[collision-limit rate theory on r²SCAN-D4//ωB97X-D3(BJ)] gas-phase protonolysis CoCl2 + (CH3)3CNH2 → Co((CH3)3CNH)Cl + HCl (remark: the same calculation in ωB97M-V missed its lab check on rates; no saddle was found, and the real rate may be far lower; the pair may be trapped as a complex): log10 of an upper limit on the rate constant (cm³ molecule⁻¹ s⁻¹) at 100 °C in the high-pressure limit = -19.3, log10 of an upper limit on the rate constant (cm³ molecule⁻¹ s⁻¹) at 200 °C in the high-pressure limit = -17.3, log10 of an upper limit on the rate constant (cm³ molecule⁻¹ s⁻¹) at 300 °C in the high-pressure limit = -15.9, log10 of an upper limit on the rate constant (cm³ molecule⁻¹ s⁻¹) at 400 °C in the high-pressure limit = -15.0
[collision-limit rate theory on CCSD(T)//ωB97X-D3(BJ)] the gas-phase protolysis Sc(NH2)2Br + NH3 → Sc(NH2)3 + HBr (remark: the same calculation in ωB97M-V missed its lab check on rates; no saddle was found, and the real rate may be far lower; the pair may be trapped as a complex): log10 of an upper limit on the rate constant (cm³ molecule⁻¹ s⁻¹) at 100 °C in the high-pressure limit = -27.2, log10 of an upper limit on the rate constant (cm³ molecule⁻¹ s⁻¹) at 200 °C in the high-pressure limit = -23.4, log10 of an upper limit on the rate constant (cm³ molecule⁻¹ s⁻¹) at 300 °C in the high-pressure limit = -20.9, log10 of an upper limit on the rate constant (cm³ molecule⁻¹ s⁻¹) at 400 °C in the high-pressure limit = -19.1
[collision-limit rate theory on CCSD(T)//ωB97X-D3(BJ)] gas-phase reaction Hf(NH2)2F2 + NH3 → Hf(NH2)3F + HF (remark: the same calculation in ωB97M-V missed its lab check on rates; no saddle was found, and the real rate may be far lower): log10 of an upper limit on the rate constant (cm³ molecule⁻¹ s⁻¹) at 100 °C in the high-pressure limit = -25.1, log10 of an upper limit on the rate constant (cm³ molecule⁻¹ s⁻¹) at 200 °C in the high-pressure limit = -21.7, log10 of an upper limit on the rate constant (cm³ molecule⁻¹ s⁻¹) at 300 °C in the high-pressure limit = -19.5, log10 of an upper limit on the rate constant (cm³ molecule⁻¹ s⁻¹) at 400 °C in the high-pressure limit = -17.9
[collision-limit rate theory on r²SCAN-D4//ωB97X-D3(BJ)] gas-phase reaction ZrH2F2 + H2 → ZrH3F + HF (remark: the same calculation in ωB97M-V missed its lab check on rates; no saddle was found, and the real rate may be far lower): log10 of an upper limit on the rate constant (cm³ molecule⁻¹ s⁻¹) at 100 °C in the high-pressure limit = -42.4, log10 of an upper limit on the rate constant (cm³ molecule⁻¹ s⁻¹) at 200 °C in the high-pressure limit = -35.2, log10 of an upper limit on the rate constant (cm³ molecule⁻¹ s⁻¹) at 300 °C in the high-pressure limit = -30.5, log10 of an upper limit on the rate constant (cm³ molecule⁻¹ s⁻¹) at 400 °C in the high-pressure limit = -27.2
[collision-limit rate theory on PW6B95-D3(BJ)//ωB97X-D3(BJ)] gas-phase reaction RhCl(PF3)2 + H2O2 → Rh(OOH)(PF3)2 + HCl (remark: the same calculation in ωB97M-V missed its lab check on rates; no saddle was found, and the real rate may be far lower): log10 of an upper limit on the rate constant (cm³ molecule⁻¹ s⁻¹) at 100 °C in the high-pressure limit = -14.4, log10 of an upper limit on the rate constant (cm³ molecule⁻¹ s⁻¹) at 200 °C in the high-pressure limit = -13.6, log10 of an upper limit on the rate constant (cm³ molecule⁻¹ s⁻¹) at 300 °C in the high-pressure limit = -13.0, log10 of an upper limit on the rate constant (cm³ molecule⁻¹ s⁻¹) at 400 °C in the high-pressure limit = -12.6
[collision-limit rate theory on r²SCAN-D4//ωB97X-D3(BJ)] the gas-phase ligand exchange TiH3Br + AlH3 → TiH4 + AlH2Br (remark: not checked against measurements; no saddle was found, and the real rate may be far lower; the pair may be trapped as a complex): log10 of an upper limit on the rate constant (cm³ molecule⁻¹ s⁻¹) at 100 °C in the high-pressure limit = -17.4, log10 of an upper limit on the rate constant (cm³ molecule⁻¹ s⁻¹) at 200 °C in the high-pressure limit = -15.7, log10 of an upper limit on the rate constant (cm³ molecule⁻¹ s⁻¹) at 300 °C in the high-pressure limit = -14.6, log10 of an upper limit on the rate constant (cm³ molecule⁻¹ s⁻¹) at 400 °C in the high-pressure limit = -13.8
[collision theory for hard spheres 5 Å across] reaction of gaseous BHBr2 with BH3 to give two molecules of BH2Br (remark: not checked against measurements; no saddle was found, and the real rate may be far lower): log10 of an upper limit on the rate constant (cm³ molecule⁻¹ s⁻¹) at 100 °C in the high-pressure limit = -9.2, log10 of an upper limit on the rate constant (cm³ molecule⁻¹ s⁻¹) at 200 °C in the high-pressure limit = -9.2, log10 of an upper limit on the rate constant (cm³ molecule⁻¹ s⁻¹) at 300 °C in the high-pressure limit = -9.1, log10 of an upper limit on the rate constant (cm³ molecule⁻¹ s⁻¹) at 400 °C in the high-pressure limit = -9.1
[collision-limit rate theory on PW6B95-D3(BJ)//ωB97X-D3(BJ)] the gas-phase protolysis Sn(NH2)Cl + NH3 → Sn(NH2)2 + HCl (remark: the same calculation in ωB97M-V missed its lab check on rates; no saddle was found, and the real rate may be far lower): log10 of an upper limit on the rate constant (cm³ molecule⁻¹ s⁻¹) at 100 °C in the high-pressure limit = -24.6, log10 of an upper limit on the rate constant (cm³ molecule⁻¹ s⁻¹) at 200 °C in the high-pressure limit = -21.3, log10 of an upper limit on the rate constant (cm³ molecule⁻¹ s⁻¹) at 300 °C in the high-pressure limit = -19.2, log10 of an upper limit on the rate constant (cm³ molecule⁻¹ s⁻¹) at 400 °C in the high-pressure limit = -17.7
[collision-limit rate theory on r²SCAN-D4//ωB97X-D3(BJ)] gas-phase reaction HfH2Cl2 + H2 → HfH3Cl + HCl (remark: the same calculation in ωB97M-V missed its lab check on rates; no saddle was found, and the real rate may be far lower): log10 of an upper limit on the rate constant (cm³ molecule⁻¹ s⁻¹) at 100 °C in the high-pressure limit = -38.7, log10 of an upper limit on the rate constant (cm³ molecule⁻¹ s⁻¹) at 200 °C in the high-pressure limit = -32.2, log10 of an upper limit on the rate constant (cm³ molecule⁻¹ s⁻¹) at 300 °C in the high-pressure limit = -28.0, log10 of an upper limit on the rate constant (cm³ molecule⁻¹ s⁻¹) at 400 °C in the high-pressure limit = -25.1
[collision-limit rate theory on PBE0-D3(BJ)//ωB97X-D3(BJ)] vapor-phase conversion of InCl3 to In(CH3N(CH3)NH)Cl2 by protonolysis with (CH3)2NNH2 (byproduct HCl) (remark: the same calculation in ωB97M-V missed its lab check on rates; no saddle was found, and the real rate may be far lower; the pair may be trapped as a complex): log10 of an upper limit on the rate constant (cm³ molecule⁻¹ s⁻¹) at 100 °C in the high-pressure limit = -21.3, log10 of an upper limit on the rate constant (cm³ molecule⁻¹ s⁻¹) at 200 °C in the high-pressure limit = -19.0, log10 of an upper limit on the rate constant (cm³ molecule⁻¹ s⁻¹) at 300 °C in the high-pressure limit = -17.4, log10 of an upper limit on the rate constant (cm³ molecule⁻¹ s⁻¹) at 400 °C in the high-pressure limit = -16.4
[collision-limit rate theory on PBE0-D3(BJ)//ωB97X-D3(BJ)] homogeneous gas reaction in which ZrH2F2 and AlH3 swap ligands to yield ZrH3F and AlH2F (remark: not checked against measurements; no saddle was found, and the real rate may be far lower; the pair may be trapped as a complex): log10 of an upper limit on the rate constant (cm³ molecule⁻¹ s⁻¹) at 100 °C in the high-pressure limit = -16.9, log10 of an upper limit on the rate constant (cm³ molecule⁻¹ s⁻¹) at 200 °C in the high-pressure limit = -15.2, log10 of an upper limit on the rate constant (cm³ molecule⁻¹ s⁻¹) at 300 °C in the high-pressure limit = -14.1, log10 of an upper limit on the rate constant (cm³ molecule⁻¹ s⁻¹) at 400 °C in the high-pressure limit = -13.3
[collision-limit rate theory on ωB97M-V//ωB97X-D3(BJ)] the gas-phase protolysis Cu(acac)2 + H2O2 → Cu(acac)(OOH) + Hacac, Hacac: acetylacetone (enol), acac: acetylacetonate (remark: this method missed its lab check on rates; no saddle was found, and the real rate may be far lower): log10 of an upper limit on the rate constant (cm³ molecule⁻¹ s⁻¹) at 100 °C in the high-pressure limit = -18.5, log10 of an upper limit on the rate constant (cm³ molecule⁻¹ s⁻¹) at 200 °C in the high-pressure limit = -16.2, log10 of an upper limit on the rate constant (cm³ molecule⁻¹ s⁻¹) at 300 °C in the high-pressure limit = -14.6, log10 of an upper limit on the rate constant (cm³ molecule⁻¹ s⁻¹) at 400 °C in the high-pressure limit = -13.5